HSE06 (partly with r2SCAN force constants) + T-matrix and Boltzmann transport predicts that substitutional Zn in diamond (carbon) (charge +1, 3 unpaired electrons, no free-carrier scattering, 1e20 defects/cm³, 300 K, relaxation-time approximation) (remark: the same calculation in r2SCAN missed its lab check on dopants that give free carriers; leaves out scattering by the defect's spin or reorientation; from a small supercell, whose images affect the defect strongly) has a ν at 50% cumulative κ<sub>L</sub> of 10 THz and a phonon mean free path at 50% cumulative thermal conductivity of 250 nm. DFT-r2SCAN gives an O atom (bonded to 1 In and 3 Ga; 3.30 Å from the defect) at an O vacancy (charge 0; the missing O was bonded to 3 In and 1 Ga; nearest metals Ga at 1.8 Å, In at 1.8 Å, In at 2.2 Å, In at 2.5 Å and Ga at 3.3 Å) in amorphous In-Ga oxide (In:Ga = 1:1) (remark: not checked against measurements; a learned potential made the glass; with the core hole its sign may differ) a ΔE<sub>B</sub>(O 1s, initial state) with respect to the pristine-film O average of 0.45 eV and an initial-state oxygen 1s core-electron binding energy minus that of the same atom without the defect of -0.13 eV. ωB97M-V/SMD//B3LYP-D4 predicts that the second TS along the Si-N cleavage path for the reaction of HF with the silicon nitride model cluster Si(NH<sub>2</sub>)(OH)<sub>2</sub>-N(SiH<sub>3</sub>)<sub>2</sub> (solvent: water) (3 further explicit waters, etchant at 1 mol/L, associative path; at this point: H transfer) has a Wiberg bond index of the Si–N bond to the leaving group of 0.48, an IAO partial charge of the central Si of 1.87 e and an IAO atomic charge on the departing N atom of -1.16 e. r2SCAN+rVV10//rev-vdW-DF2 gives RuO on CsCl-type RuSi(110) terminated by both Ru and Si (remark: the same calculation in rev-vdW-DF2 missed its lab check) a formation energy referenced to solid Ru and gas-phase H<sub>2</sub>O and H<sub>2</sub> of 1.93 eV. r2SCAN-D4/SMD//B3LYP-D4 predicts that Ge–Si bond cleavage in GeF<sub>3</sub>-SiH<sub>3</sub> (a cluster model of SiGe) by OH⁻ in aqueous solution (3 further explicit waters, etchant at 1 mol/L, associative path) (remark: this method missed its lab check) has a G<sub>rel</sub> of the reactant complex (RC) at 25 °C, with the infinitely separated reactants set to zero of 31.4 kJ mol⁻¹, a G(adduct intermediate) − G(separated reactants) at 25 °C of -71.9 kJ mol⁻¹, a Gibbs energy of the second transition state relative to the separated reactants (Ge-O forms, Ge-Si breaks and H transfer, 25 °C) of 68.9 kJ/mol and a ΔG of the product complex vs. separated reactants (25 °C) of -96.7 kJ mol⁻¹. ωB97M-V//ωB97X-D3(BJ) predicts that gaseous HSCH2CH2SH (name: 1,2-ethanedithiol) has a cation energy change on optimisation from the neutral molecule's geometry of -0.80 eV. harmonic transition-state theory on rev-vdW-DF2 gives loss of one H atom from adsorbed CH<sub>3</sub>CCH to the surface, forming CH<sub>3</sub>CC* and H*, on Al-terminated RuAl(100) (remark: this method missed its lab check on barriers; the program warned about an electronic state) a lg(k<sub>fwd</sub>/s⁻¹) at 200 °C of 4.8, a lg(k<sub>fwd</sub>/s⁻¹) at 300 °C of 6.3 and a lg(k<sub>fwd</sub>/s⁻¹) at 400 °C of 7.3. transition-state theory on r2SCAN+rVV10 gives the reaction Hf(NEtMe)4 → C12H31HfN4* + H* (by C-H scission; Hf(NEtMe)4 = tetrakis(ethylmethylamido)hafnium) on Cu(100) (clean surface) (1.01 nm² cell, gas at 10 Pa) (remark: this method missed its lab check on sticking probabilities; assumes that the H is carried off; crowded by its periodic images; with estimated vibrations) a common logarithm of the net per-site reaction rate in s⁻¹ at 150 °C, competition from other reactions ignored of 1.4, a common logarithm of the net per-site reaction rate in s⁻¹ at 250 °C, competition from other reactions ignored of 3.4, a common logarithm of the net per-site reaction rate in s⁻¹ at 350 °C, competition from other reactions ignored of 3.5 and a common logarithm of the net per-site reaction rate in s⁻¹ at 450 °C, competition from other reactions ignored of 2.3. harmonic transition-state theory on RPBE//rev-vdW-DF2 gives the reaction HCl* → Cl* + H* on Si-terminated CoSi2(111) precovered with 5.4 SiCl per nm² (1.12 nm² cell) (remark: the reactant is unbound in this method, so this means little) a lg(k<sub>fwd</sub>/s⁻¹) at 200 °C of 9.2, a lg(k<sub>fwd</sub>/s⁻¹) at 300 °C of 9.7 and a lg(k<sub>fwd</sub>/s⁻¹) at 400 °C of 10.1. HSE06 on r2SCAN geometries predicts that a Ga atom (bonded to 4 O; 3.66 Å from the defect) at an O vacancy (charge +2; the missing O was bonded to 2 In and 1 Ga; nearest metals In at 2.2 Å, Ga at 2.3 Å, In at 2.4 Å, In at 3.3 Å and Ga at 3.6 Å) in amorphous InGaZnO4 of low density (5.53 g/cm³) (remark: such values missed their lab check; a learned potential made the glass) has a ⁷¹Ga quadrupole coupling C_Q (eQV_zz/h) of 5.4 MHz. optB88-vdW//rev-vdW-DF2 predicts that splitting of chemisorbed SiH<sub>2</sub>F into adsorbed SiH<sub>2</sub> and a fluorine adatom on Si-terminated C54-type TiSi<sub>2</sub>(111) (remark: not checked against measurements) has a Δ<sub>r</sub>E for separately adsorbed species of 0.08 eV. r2SCAN+rVV10 gives the reaction Si-O + H2O → Si-OH + H-O of one molecule with one Si-O bond in Si<sub>30</sub>B<sub>8</sub>O<sub>72</sub> glass (a borosilicate with cation ratio B:Si = 4:15) (at one 1.63 Å bond picked for a low transition state and for a low product, with the attacked Si bonded to 4 O, and the leaving O to 1 B and 1 Si at an angle of 137° to the bond) (remark: this method missed its lab check on reaction energies; the glass is a bond-switching model) a reaction free energy ΔG (T = 25 °C, p = 1 bar for each gas) of -0.25 eV, a reaction free energy ΔG (T = 400 °C, p = 1 bar for each gas) of 0.38 eV and a reaction free energy ΔG (T = 900 °C, p = 1 bar for each gas) of 1.18 eV. LDA on r2SCAN+rVV10 geometries predicts that a Pbcn Hf<sub>0.5</sub>Zr<sub>0.5</sub>O<sub>2</sub> (110) slab in vacuum (3 cation layers) (indexed on a 5.0 × 5.7 × 5.2 Å cell, Hf and Zr in alternate planes, bare) (remark: not checked against measurements) has a surface energy σ (mean of both faces) of 1.55 J/m², an excess energy over the monoclinic bulk crystal (space group P21/c) of 827.4 meV per cation, an energy of the uncleaved crystal above the bulk monoclinic phase (space group P21/c) of 194.3 meV per cation and an unsigned vacuum potential jump ΔV<sub>vac</sub> between opposite faces of 0.00 eV. ωB97X-D3(BJ) predicts that gaseous VOBr2⁻ (triplet, anion of: dibromooxovanadium) has a Hirshfeld partial charge on vanadium of 0.22 e, a Hirshfeld partial charge on oxygen of -0.44 e, a Hirshfeld charge q(Br) per atom of -0.39 e, a Hirshfeld spin population ρ<sub>spin</sub>(V) of 2.03, a Hirshfeld spin population ρ<sub>spin</sub>(O) of -0.11 and a Hirshfeld spin on each Br of 0.04. TASK on r2SCAN+rVV10 geometries gives the short-circuited TiN(111)/Pca2_1-Hf<sub>0.5</sub>Zr<sub>0.5</sub>O<sub>2</sub>(001)/TiN(111) heterostructure with each electrode terminated by its Ti plane (8 cation planes thick, ordered alloy, rock-salt TiN strained to fit the film, abrupt single-domain model, polarization counted from cubic fluorite, with 1/2 O removed for each outermost cation at its top interface, polarized toward the top interface) (remark: not checked against measurements; the film became distorted at an interface) an electric field across the film thickness (negative when opposing the polarisation) of -1.5 MV/cm. PBE0-D3(BJ)//ωB97X-D3(BJ) gives the O-loss channel forming IrI⁻ in DEA to gaseous IrOI (remark: not checked against measurements; a ground state's spin is unsure) a 0 K thermochemical threshold energy of 2.84 eV.